| Compound | Symmetry | Case | Theory | Remark | Result | experimental value |
|---|---|---|---|---|---|---|
| rhombohedral InHg2AgSc4 | #166 | - | AM05 | - | computed band gap 0.00 eV | - |
| orthorhombic BiLa4Se2S | #69 | - | SevenNet-l3i5 (machine-learned potential) | - | volume per atom 29.9 Å3/atom | - |
| cubic perovskite MoBaO3 | - | - | rMS-RPBEl | - | volume per atom 13.4 Å3/atom | - |
| C10H12Sb2O4 | P-1 | - | HSE06+D3(BJ) | - | computed band gap 4.73 eV | - |
| orthorhombic Ga2Sc | #63 | - | DFT-r2SCAN | - | density of electronic states g(E) within roughly 0.2 eV on either side of the Fermi level 0.532 states/eV per atom | - |
| tetragonal TiZrSnBaO6 | #99 | biaxially strained by -2.25% in the (001) plane | r2SCANh | - | computed lowest direct band-gap energy E_dir 3.360 eV | - |
| orthorhombic Ti8SiGeC4S2 | #44 | at 16 gigapascals | vdW-DF3-opt2 | - | computed band gap 0.00 eV | - |
| Bi2CF2 | P-3m1 | on the lattice of Y2CF2 | SevenNet-0 (machine-learned potential) | - | modulus of rigidity (Hill average) 29.71 GPa; isotropic Young's modulus in the Voigt–Reuss–Hill (VRH) scheme 82.80 GPa; elastic stiffness c11 171.2 GPa; elastic stiffness c12 120.0 GPa; elastic stiffness c13 109.5 GPa; elastic stiffness c33 153.4 GPa | - |
| BaSr2Ag3O6 | C2/m | - | DFT-r2SCAN | - | volume per atom 15.5 Å3/atom | - |
| orthorhombic Mg2BeSSe2 | #44 | - | DFT-r2SCAN | doubtful | harmonic mean of the directional hole effective masses 0.589 m_0 | - |
| tetragonal IrSr2O4 | #123 | biaxially strained by -1% in the (100) plane | DFT-HSE06 | - | net magnetic moment μ 0.00 Bohr magnetons per atom | unstrained IrSr2O4 (I41/acd): saturation moment per atom = 0.0071 μB (polycrystal, 5 K, weak ferromagnet, value at 70 kOe, magnetometry) |
| CuPt-ordered In2PAs | R3m | - | DFT-PBEsol | - | bulk modulus 61 GPa | - |
| orthorhombic Ru2FeNb3Ti6 | #65 | - | DFT-PBEsol | - | volume per atom 15.3 Å3/atom | - |
| La2Rh3Hg | R-3m | - | DFT-r2SCAN | - | volume per atom 20.1 Å3/atom | - |
| orthorhombic Zn2Hg2MgTe5 | #20 | - | DFT-HSE06 | - | computed band gap 1.16 eV | - |
| Ga2Sc4N3P3 | P3m1 | - | DFT-PBEsol | doubtful: the gap is so narrow that the bands may be crossed or inverted | computed band gap 0.13 eV | - |
| monoclinic V2Ni2Au2O11 | #12 | - | PBE+U | - | heat of formation -1.26 eV atom⁻¹ | - |
| trigonal CdAgNaSeS | #156 | - | DFT-PBEsol | - | volume per atom 22.3 Å3/atom | - |
| tetragonal Ga3Co2Mn | #123 | at 8 gigapascals | DFT-PBEsol | - | volume per atom 11.4 Å3/atom | - |
| orthorhombic Sn3TiO8 | #71 | biaxially strained by -1% in the (001) plane | DFT-r2SCAN | - | volume per atom 11.5 Å3/atom | - |
| monoclinic SnIrSe4 | #10 | - | HSE06+D3(BJ) | - | θ_D^el 268.5 K | - |
| Al3BNP3 | Cm | - | DFT-PBEsol | - | volume per atom 15.5 Å3/atom | - |
| tetragonal perovskite TiSnO3 | - | - | DFT-PBEsol | - | total (electronic + ionic) dielectric constant 66.9 | - |
| InTaO4 | Cmcm | -1.6% biaxial strain in the (001) plane | AM05 | - | harmonic mean of the directional hole effective masses 1.446 m_0 | - |
| rhombohedral Hg2Mg3SeTe4 | #160 | - | DFT-r2SCAN | - | volume per atom 32.9 Å3/atom | - |
| monoclinic Ga4In2Te5Se | #8 | biaxially strained by +3% in the (010) plane | HSE06+D3 | - | distance from Se to its farthest first-shell neighbor 2.667 Å; lattice strain perpendicular to the (010) planes -0.824 % | - |
| ZnGeO3 ilmenite | - | - | MS-B86bl | - | computed lowest direct band-gap energy E_dir 2.922 eV | - |
| FeSn2 | I4/mcm | -0.8% biaxial strain in the (001) plane | PET-OMat-S (machine-learned potential) | - | strain energy per atom 1.363 meV atom⁻¹; average in-plane stress (tensile positive) -1.439 GPa | - |
| tetragonal AlCo3Ti2 | #123 | biaxially strained by -2.25% in the (001) plane | DFT-PBEsol | - | density of electronic states g(E) within roughly 0.2 eV on either side of the Fermi level 0.934 states/eV per atom; spin polarization around the Fermi energy 2.25 %; maximum atom-resolved spin moment 0.671 Bohr magnetons; magnetocrystalline anisotropy energy (MAE, easy axis positive) -0.003 meV atom⁻¹; magnetocrystalline anisotropy energy per unit volume (positive values favor an easy axis) -0.041 MJ/m³; m_L (most magnetic element) 0.009 Bohr magnetons | - |
| RhPt5Ag4 | P4/mmm | - | DFT-PBEsol | - | bulk modulus 204 GPa | - |
| tetragonal ZrHfSi2 | #123 | +2% axial strain in the [100] direction | DFT-r2SCAN | - | density of electronic states g(E) within roughly 0.2 eV on either side of the Fermi level 0.206 states/eV per atom; average electron speed at the Fermi level 4.182 10⁵ m/s; strain energy per atom 2.073 meV atom⁻¹; longitudinal stress in uniaxial tension (+) or compression (−) 1.766 GPa | - |
| monoclinic TiZrV2Si4 | #6 | - | DFT-r2SCAN | - | crystal density 4.998 g/cm³; average distance from each atom to its closest neighbor 2.467 Å; lattice parameter a 4.976 Å; lattice parameter b 3.666 Å; lattice parameter c 6.436 Å; angle β between the conventional lattice vectors a and c 90.79 deg | - |